{"formula": "oxidative insertion of Ru(dmbd)(CO)2 into H2S affording RuH(dmbd)(SH)(CO)2 in the gas phase", "case": "dmbd: 2,3-dimethylbutadiene", "xc": "transition-state theory with Eckart tunneling on r2SCAN-D4//ωB97X-D3(BJ)", "remark": "the same calculation in ωB97M-V missed its lab check on rates; overstated, as the saddle lies below the reactants; may be far slower at low pressure", "decadic logarithm of the reaction rate constant in cm³ per molecule per second at 100 °C in the high-pressure limit": -9.6, "decadic logarithm of the reaction rate constant in cm³ per molecule per second at 200 °C in the high-pressure limit": -10.3, "decadic logarithm of the reaction rate constant in cm³ per molecule per second at 300 °C in the high-pressure limit": -10.9, "decadic logarithm of the reaction rate constant in cm³ per molecule per second at 400 °C in the high-pressure limit": -11.3}
{"formula": "gas-phase protolytic ligand exchange between HfF4 and CH3C(O)OH forming Hf(CH3C(O)O)F3 and HF", "xc": "transition-state theory with Eckart tunneling on PW6B95-D3(BJ)//ωB97X-D3(BJ)", "remark": "the same calculation in ωB97M-V missed its lab check on rates; overstated, as the saddle lies below the reactants", "decadic logarithm of the reaction rate constant in cm³ per molecule per second at 100 °C in the high-pressure limit": -11.6, "decadic logarithm of the reaction rate constant in cm³ per molecule per second at 200 °C in the high-pressure limit": -12.2, "decadic logarithm of the reaction rate constant in cm³ per molecule per second at 300 °C in the high-pressure limit": -12.6, "decadic logarithm of the reaction rate constant in cm³ per molecule per second at 400 °C in the high-pressure limit": -12.8}
{"formula": "gas-phase oxidative addition Ru(chd)(CO)2 + HF → RuH(chd)F(CO)2", "case": "chd: 1,3-cyclohexadiene", "xc": "transition-state theory with Eckart tunneling on ωB97M-V//ωB97X-D3(BJ)", "remark": "this method missed its lab check on rates; may be far slower at low pressure", "decadic logarithm of the reaction rate constant in cm³ per molecule per second at 100 °C in the high-pressure limit": -24.1, "decadic logarithm of the reaction rate constant in cm³ per molecule per second at 200 °C in the high-pressure limit": -21.8, "decadic logarithm of the reaction rate constant in cm³ per molecule per second at 300 °C in the high-pressure limit": -20.3, "decadic logarithm of the reaction rate constant in cm³ per molecule per second at 400 °C in the high-pressure limit": -19.2}
{"formula": "gas-phase ligand exchange Rh(C2H4)2(acac) + Si2H6 → RhH(C2H4)2 + CH3C(O)CHC(CH3)OSiH2SiH3", "case": "acac: acetylacetonate", "xc": "transition-state theory with Eckart tunneling on PBE0-D3(BJ)//ωB97X-D3(BJ)", "remark": "not checked against measurements", "decadic logarithm of the reaction rate constant in cm³ per molecule per second at 100 °C in the high-pressure limit": -26.0, "decadic logarithm of the reaction rate constant in cm³ per molecule per second at 200 °C in the high-pressure limit": -23.6, "decadic logarithm of the reaction rate constant in cm³ per molecule per second at 300 °C in the high-pressure limit": -22.1, "decadic logarithm of the reaction rate constant in cm³ per molecule per second at 400 °C in the high-pressure limit": -20.9}
{"formula": "gas-phase addition RuO4 + SiCl(CH3)3 → RuO3(Si(CH3)3(O))Cl", "xc": "transition-state theory with Eckart tunneling on r2SCAN-D4//ωB97X-D3(BJ)", "remark": "not checked against measurements; may be far slower at low pressure", "decadic logarithm of the reaction rate constant in cm³ per molecule per second at 100 °C in the high-pressure limit": -32.5, "decadic logarithm of the reaction rate constant in cm³ per molecule per second at 200 °C in the high-pressure limit": -28.6, "decadic logarithm of the reaction rate constant in cm³ per molecule per second at 300 °C in the high-pressure limit": -26.1, "decadic logarithm of the reaction rate constant in cm³ per molecule per second at 400 °C in the high-pressure limit": -24.3}
{"formula": "gas-phase ligand transfer Ru(CH2CHCH2)2(1,5-cod) + SiH2Cl2 → Ru(CH2CHCH2)(1,5-cod)Cl + SiH2ClCH2CHCH2", "case": "cod: 1,5-cyclooctadiene", "xc": "transition-state theory with Eckart tunneling on ωB97M-V//ωB97X-D3(BJ)", "remark": "not checked against measurements; part of the path wasn't followed, so the barrier may be higher", "decadic logarithm of the reaction rate constant in cm³ per molecule per second at 100 °C in the high-pressure limit": -34.6, "decadic logarithm of the reaction rate constant in cm³ per molecule per second at 200 °C in the high-pressure limit": -30.5, "decadic logarithm of the reaction rate constant in cm³ per molecule per second at 300 °C in the high-pressure limit": -27.8, "decadic logarithm of the reaction rate constant in cm³ per molecule per second at 400 °C in the high-pressure limit": -25.8}
{"formula": "the gas-phase ligand exchange RuOF4 + SiH2Cl2 → RuH(O)F3 + SiHCl2F", "xc": "transition-state theory with Eckart tunneling on PBE0-D3(BJ)//ωB97X-D3(BJ)", "remark": "not checked against measurements", "decadic logarithm of the reaction rate constant in cm³ per molecule per second at 100 °C in the high-pressure limit": -21.7, "decadic logarithm of the reaction rate constant in cm³ per molecule per second at 200 °C in the high-pressure limit": -20.2, "decadic logarithm of the reaction rate constant in cm³ per molecule per second at 300 °C in the high-pressure limit": -19.2, "decadic logarithm of the reaction rate constant in cm³ per molecule per second at 400 °C in the high-pressure limit": -18.5}
{"formula": "protonolysis reaction Pt(CH2CHCH2)2(g) + HBr(g) → Pt(CH2CHCH2)Br(g) + CH3CHCH2(g)", "xc": "transition-state theory with Eckart tunneling on CCSD(T)//ωB97X-D3(BJ)", "remark": "the same calculation in ωB97M-V missed its lab check on rates; its basis overbinds saddles with such heavy atoms, so the barrier is probably too low", "decadic logarithm of the reaction rate constant in cm³ per molecule per second at 100 °C in the high-pressure limit": -21.2, "decadic logarithm of the reaction rate constant in cm³ per molecule per second at 200 °C in the high-pressure limit": -19.6, "decadic logarithm of the reaction rate constant in cm³ per molecule per second at 300 °C in the high-pressure limit": -18.4, "decadic logarithm of the reaction rate constant in cm³ per molecule per second at 400 °C in the high-pressure limit": -17.6}
{"formula": "protonolysis reaction WOF2I2(g) + HI(g) → WOFI3(g) + HF(g)", "xc": "transition-state theory with Eckart tunneling on PBE0-D3(BJ)//ωB97X-D3(BJ)", "remark": "the same calculation in ωB97M-V missed its lab check on rates", "decadic logarithm of the reaction rate constant in cm³ per molecule per second at 100 °C in the high-pressure limit": -22.1, "decadic logarithm of the reaction rate constant in cm³ per molecule per second at 200 °C in the high-pressure limit": -20.3, "decadic logarithm of the reaction rate constant in cm³ per molecule per second at 300 °C in the high-pressure limit": -19.1, "decadic logarithm of the reaction rate constant in cm³ per molecule per second at 400 °C in the high-pressure limit": -18.2}
{"formula": "vapor-phase reaction CpMo(CO)2(allyl) + GeH4 ⟶ CpMo(CO)2H + GeH3CH2CHCH2", "xc": "transition-state theory with Eckart tunneling on r2SCAN-D4//ωB97X-D3(BJ)", "remark": "not checked against measurements", "decadic logarithm of the reaction rate constant in cm³ per molecule per second at 100 °C in the high-pressure limit": -37.3, "decadic logarithm of the reaction rate constant in cm³ per molecule per second at 200 °C in the high-pressure limit": -32.2, "decadic logarithm of the reaction rate constant in cm³ per molecule per second at 300 °C in the high-pressure limit": -28.9, "decadic logarithm of the reaction rate constant in cm³ per molecule per second at 400 °C in the high-pressure limit": -26.6}
{"formula": "the gas-phase ligand exchange MoH(O)2F + SiH4 → MoH2(O)2 + SiH3F", "xc": "transition-state theory with Eckart tunneling on CCSD(T)//ωB97X-D3(BJ)", "remark": "not checked against measurements; its basis overbinds saddles with such heavy atoms, so the barrier is probably too low", "decadic logarithm of the reaction rate constant in cm³ per molecule per second at 100 °C in the high-pressure limit": -22.0, "decadic logarithm of the reaction rate constant in cm³ per molecule per second at 200 °C in the high-pressure limit": -20.1, "decadic logarithm of the reaction rate constant in cm³ per molecule per second at 300 °C in the high-pressure limit": -18.9, "decadic logarithm of the reaction rate constant in cm³ per molecule per second at 400 °C in the high-pressure limit": -18.0}
{"formula": "bimolecular gas-phase exchange MoH(O)2Cl + AlH3 → MoH2(O)2 + AlH2Cl", "xc": "transition-state theory with Eckart tunneling on ωB97M-V//ωB97X-D3(BJ)", "remark": "not checked against measurements; in ωB97M-V at 300 °C it's limited by collisions, so only an upper bound; one step's saddle wasn't found in DFT; overstated, as the saddle lies below the reactants; the pair may be trapped as a complex", "decadic logarithm of the reaction rate constant in cm³ per molecule per second at 100 °C in the high-pressure limit": -9.4, "decadic logarithm of the reaction rate constant in cm³ per molecule per second at 200 °C in the high-pressure limit": -9.3, "decadic logarithm of the reaction rate constant in cm³ per molecule per second at 300 °C in the high-pressure limit": -9.3, "decadic logarithm of the reaction rate constant in cm³ per molecule per second at 400 °C in the high-pressure limit": -9.2}
{"formula": "protonolysis reaction SiClI3(g) + HI(g) → SiI4(g) + HCl(g)", "xc": "transition-state theory with Eckart tunneling on CCSD(T)//ωB97X-D3(BJ)", "remark": "the same calculation in ωB97M-V missed its lab check on rates; its basis overbinds saddles with such heavy atoms, so the barrier is probably too low", "decadic logarithm of the reaction rate constant in cm³ per molecule per second at 100 °C in the high-pressure limit": -38.8, "decadic logarithm of the reaction rate constant in cm³ per molecule per second at 200 °C in the high-pressure limit": -33.5, "decadic logarithm of the reaction rate constant in cm³ per molecule per second at 300 °C in the high-pressure limit": -29.9, "decadic logarithm of the reaction rate constant in cm³ per molecule per second at 400 °C in the high-pressure limit": -27.5}
{"formula": "protonolysis reaction Al(CH3)3(g) + HBr(g) → Al(CH3)2Br(g) + CH4(g)", "xc": "transition-state theory with Eckart tunneling on r2SCAN-D4//ωB97X-D3(BJ)", "remark": "the same calculation in ωB97M-V missed its lab check on rates; overstated, as the saddle lies below the reactants", "decadic logarithm of the reaction rate constant in cm³ per molecule per second at 100 °C in the high-pressure limit": -10.7, "decadic logarithm of the reaction rate constant in cm³ per molecule per second at 200 °C in the high-pressure limit": -11.1, "decadic logarithm of the reaction rate constant in cm³ per molecule per second at 300 °C in the high-pressure limit": -11.4, "decadic logarithm of the reaction rate constant in cm³ per molecule per second at 400 °C in the high-pressure limit": -11.5}
{"formula": "gas-phase oxidative addition NbCp(CO)3 + H2O → NbHCp(OH)(CO)3", "xc": "transition-state theory with Eckart tunneling on PBE0-D3(BJ)//ωB97X-D3(BJ)", "remark": "the same calculation in ωB97M-V missed its lab check on rates; may be far slower at low pressure", "decadic logarithm of the reaction rate constant in cm³ per molecule per second at 100 °C in the high-pressure limit": -17.4, "decadic logarithm of the reaction rate constant in cm³ per molecule per second at 200 °C in the high-pressure limit": -16.6, "decadic logarithm of the reaction rate constant in cm³ per molecule per second at 300 °C in the high-pressure limit": -16.0, "decadic logarithm of the reaction rate constant in cm³ per molecule per second at 400 °C in the high-pressure limit": -15.6}
{"formula": "gas-phase oxidative addition Ru(cod)(CO)2 + CH3CH2I → Ru(C2H5)(cod)I(CO)2", "case": "cod: 1,5-cyclooctadiene", "xc": "transition-state theory with Eckart tunneling on ωB97M-V//ωB97X-D3(BJ)", "remark": "this method missed its lab check on rates; may be far slower at low pressure; backside and radical paths weren't searched", "decadic logarithm of the reaction rate constant in cm³ per molecule per second at 100 °C in the high-pressure limit": -25.2, "decadic logarithm of the reaction rate constant in cm³ per molecule per second at 200 °C in the high-pressure limit": -23.3, "decadic logarithm of the reaction rate constant in cm³ per molecule per second at 300 °C in the high-pressure limit": -22.0, "decadic logarithm of the reaction rate constant in cm³ per molecule per second at 400 °C in the high-pressure limit": -21.1}